## HfTiCN (space group P2/m, No. 10)
TM results
density of states within about 0.2 eV of the Fermi energy: 0.290 states/eV per atom

## Ga4N3As (space group P3m1), +3% biaxial strain in the (10-10) plane, other dimensions held
AM05 results
density of states within about 0.2 eV of the Fermi energy: 0.105 states/eV per atom

## Lu2MnCo2 (space group Immm), on the lattice of Y2MnCo2
HISS results
remark: doubtful: it relaxed to a cell whose proportions differ from the given one's by over 8%
density of states within about 0.2 eV of the Fermi energy: 0.435 states/eV per atom
spin polarization near the Fermi level: 2.68 %
maximum local spin moment: 4.404 μB

## La2Ir2Ag (space group Immm, No. 71), using the La2Ir2Cu cell parameters
HSE03 results
density of states within about 0.2 eV of the Fermi energy: 0.544 states/eV per atom

## GeSbTe3 (space group P2_1/m, No. 11)
r2SCAN+rVV10 results
remark: doubtful
density of states within about 0.2 eV of the Fermi energy: 0.532 states/eV per atom

## ZnLaRu2Ge2 (space group P4mm)
HSE06 results
density of states within about 0.2 eV of the Fermi energy: 0.294 states/eV per atom

## Cu3AsS4 (space group P-43m), +2% uniaxial strain along [110], other dimensions held
WC results
density of states within about 0.2 eV of the Fermi energy: 0.379 states/eV per atom

## Y2ZnGa (space group P4/mmm, No. 123)
r2SCAN results
density of states within about 0.2 eV of the Fermi energy: 0.595 states/eV per atom
average vF: 3.915 10⁵ m/s
Drude plasma energy ħω_p averaged over directions: 3.750 eV
ħω_p,ab: 3.917 eV
free-carrier plasma energy in the c direction: 3.392 eV
direction-averaged ρλ: 17.98 10⁻¹⁶ Ω m²